Simulation summary

rev-vdW-DF2 run on Al(CH₃)₃ on (CH₃)₃CN-precovered Mo(110) (2.9 (CH₃)₃CN/nm²), A = 1.75 nm² (remark: an adsorbed state may be short-lived) finished: net Bader charge of the adsorbate = -0.20 e, work-function difference between the surface with and without the adsorbate = -0.02 eV, largest harmonic frequency of the adsorbed species = 3038 cm^-1